{"compound": "BaPdLi2", "space_group": "R-3m", "method": "DFT-r2SCAN", "volume [Å³ per atom]": 25.4}
{"compound": "Cs2LiInCl6", "space_group": "P-3m1", "system": "+1.5% uniaxial deformation along [1-100]", "method": "vdW-DF-cx", "energy relative to the unstrained cell [meV/atom]": 0.566, "uniaxial stress, positive in tension [GPa]": 0.424}
{"compound": "ordered CdS0.5Te0.5", "space_group": "R3m", "method": "AM05", "remark": "doubtful: the gap is so narrow that the bands may be crossed or inverted", "calculated band gap [eV]": 0.14}
{"compound": "Li2TlAsI6", "space_group": "R-3", "system": "-1% uniaxial deformation along [0001]", "method": "DFT-r2SCAN", "energy relative to the unstrained cell [meV/atom]": 0.148, "uniaxial stress, positive in tension [GPa]": -0.129}
{"compound": "Ca2MgSe3", "space_group": "P-3m1", "method": "DFT-PBEsol", "mean electron effective mass [electron masses]": 0.40}
{"compound": "K2CaH3F", "space_group": "Immm", "system": "(001) biaxial strain, ε = +0.5%", "method": "DFT-r2SCAN", "volume [Å³ per atom]": 19.5}
{"compound": "Nb2W2O11", "space_group": "R-3m", "method": "r²SCAN+D3(BJ)", "remark": "doubtful", "hole mass (harmonic mean over directions) [m_e]": 2.444}
{"compound": "Be2SnSiAs4", "space_group": "I-4", "system": "-0.8% biaxial strain in the (110) plane", "method": "PET-OMat-S (machine-learned potential)", "lowest optical phonon at the zone centre (negative if imaginary) [cm⁻¹]": 93.39}